DFT results

## diamond-cubic Ge, C(i), at the measured lattice, charge 0, atom: Ge with 1 C at 1.85 Å and 2 Ge at 2.38 to 2.39 Å, 1.8 Å from the defect
DFT (r2SCAN) results
remark: the ground state's spin is unsure
Bader charge of Ge (ground state): 0.49 e